zinc-blende CdS by HSEsol → polycrystalline shear modulus G 19.0 GPa, polycrystalline elastic modulus E 52.0 GPa, Poisson coefficient ν in the isotropic approximation 0.367, c11 79.2 GPa, c12 58.1 GPa, c13 58.1 GPa; vs experimental value: CdS (hexagonal, P63mc): shear modulus = 15 GPa (293 K, polycrystal average from single-crystal data), Young's modulus = 42 GPa (293 K, polycrystal average from single-crystal data), Poisson's ratio = 0.38 (polycrystal, 293 K)
K2Mn(SO4)2·2H2O [P-1], lattice parameters and atomic positions from r2SCAN+U by r2SCAN with its own U and V → Mn spin magnetic moment ms 4.33 μ_B